First-principles data

compound & symmetry & case & theory & remark & result \\
\hline
orthorhombic TiTaSi$_{4}$ & Amm2, no. 38 & point defect Ta$_{Ti}^{0}$, 30-atom host supercell, chemical potentials taken from the elemental phases & DFT (PBEsol) & - & formation energy E$_{f}$ 1.02 eV \\
trigonal In$_{3}$Ga$_{2}$AlAs$_{6}$ & P3m1, no. 156 & - & DFT (PBEsol) & - & E$_{form}$ -0.25 eV/atom \\
orthorhombic WMoTe$_{4}$ & Pmn2$_{1}$, no. 31 & - & PBE+D3(BJ) & - & mean atomic volume 24.5 Å³/atom \\
tetragonal Cs$_{2}$AgBiI$_{5}$Br & I4mm, no. 107 & - & DFT (PBE) & doubtful: it includes the strain energy of another functional's geometry & ΔH$_{mix}$ relative to Cs$_{2}$AgBiBr$_{6}$ (Fm$\bar{3}$m) and Cs$_{2}$AgBiI$_{6}$ (Fm$\bar{3}$m) 3.938 meV/atom \\